Calculated properties

When a C atom (bonded to H, 2 C and Hf; C-C 1.41 to 1.42 Å, C-Hf 2.53 Å; one of 5 alike) of intact adsorbed HfCp2Me2 on bare (110)-oriented molybdenum surface (coverage = 0.89/nm2) is calculated with PBEsol ΔSCF on r²SCAN+rVV10 geometries (remark: its lab check passed, but had no case like this; partly dissociated, with a bond stretched by over 18%; at best metastable, as a reacted form is lower), the binding energy of the C 1s photoemission line (zero at the Fermi level, calibrated using one measured line) is 284.99 eV.
We ran PBEsol ΔSCF on r²SCAN+rVV10 geometries on a C atom (bonded to 3 H and C; one of 2 alike) of intact adsorbed acetylacetone (enol) on ($\bar{1}$11)-oriented monoclinic HfO$_{2}$ after surface hydroxylation (2.3 × 10¹⁴ terminal and 2.3 × 10¹⁴ bridging OH groups/cm²) (coverage = 0.76/nm2) (remark: its lab check passed, but had no case like this; at best metastable, as a reacted form is lower; a bond of the surface opens) and found that its binding energy E$_{b}$ of the carbon 1s level with respect to the vacuum level of the surface without adsorbates (calibrated to one measured line) is 289.65 eV.
We ran r²SCAN ΔSCF on r²SCAN+rVV10 geometries on a C atom (bonded to H and 2 C; one of 4 alike) of intact adsorbed benzotriazole on Ir(111) slab with a p(2×2) array of O adatoms in threefold fcc positions (¼ monolayer) (coverage = 0.98/nm2) (remark: its lab check passed, but had no case like this; a charge-transfer final state, so the main line may lie higher) and found that its binding energy of the C 1s photoemission line (zero at the Fermi level, calibrated using one measured line) is 284.39 eV.
We ran r²SCAN ΔSCF on r²SCAN+rVV10 geometries on a C atom (in C3H8ClOSi; bonded to 2 H and 2 C) of the adsorbed product of the step O-Si(nPr)Cl2* + H2O → O-Si(nPr)Cl(OH)* + HCl (earlier: Si(nPr)Cl3 binds at O-H and loses Cl as HCl) on amorphous SiO2 with 4.1 OH per nm² (coverage 0.69 per nm²) (remark: its lab check passed, but had no case like this; one small patch, and a learned potential made the glass; the surface is metastable, as it has a lower form; the product may have lower forms) and found that its binding energy E$_{b}$ of the carbon 1s level with respect to the vacuum level of the surface without adsorbates (calibrated to one measured line) is 290.34 eV.
When a C atom (in C5CrO5; bonded to O and Cr, and to 3 Ru of the surface; one of 2 alike) of reacted Cr(CO)6 (split into C5CrO5 (on Ru) and CO (on Ru)) on (2×2)-O/Ru(0001) (0.25 ML, hcp hollow) (coverage = 0.99/nm2) is calculated with r²SCAN ΔSCF on r²SCAN+rVV10 geometries (remark: its lab check passed, but had no case like this; other products may be lower), the binding energy of the C 1s photoemission line (zero at the Fermi level, calibrated using one measured line) is 285.30 eV.
We ran PBEsol ΔSCF on r²SCAN+rVV10 geometries on a C atom (in C2H5; bonded to 2 H and C, and to Al of the surface) of reacted ZnEt2 (split into C2H5Zn (on O) and C2H5 (on Al)) on am-Al$_{2}$O$_{3}$ with a surface OH concentration of 7.2 per nm² (coverage = 0.45/nm2) (remark: its lab check passed, but had no case like this; one small patch, and a learned potential made the glass; the surface is metastable, as it has a lower form; other products may be lower) and found that its binding energy E$_{b}$ of the carbon 1s level with respect to the vacuum level of the surface without adsorbates (calibrated to one measured line) is 288.17 eV.
When a C atom (in C2H5Zn; bonded to 3 H and C) of reacted ZnEt2 (split into C2H5Zn (on Cu) and C2H5 (on Cu)) on bare (111)-oriented copper surface (coverage = 0.67/nm2) is calculated with PBEsol ΔSCF on r²SCAN+rVV10 geometries (remark: its lab check passed, but had no case like this; other products may be lower), the binding energy of the C 1s photoemission line (zero at the Fermi level, calibrated using one measured line) is 284.31 eV.
We ran PBEsol ΔSCF on r²SCAN+rVV10 geometries on a C atom (in C2H6NSn; bonded to 3 H and N) of reacted Sn(NMe2)4 (split into C2H6NSn (on Si and Ti), 2 × C2H6N (on Ti) and C2H6N (on Si)) on bare C54-TiSi2(001) (coverage 0.64 per nm²) (remark: its lab check passed, but had no case like this; the thin slab distorts; the surface is metastable, as it has a lower form; other products may be lower; the hole is probably overscreened in this small cell; a charge-transfer final state, so the main line may lie higher) and found that its binding energy of the C 1s photoemission line (zero at the Fermi level, calibrated using one measured line) is 285.98 eV.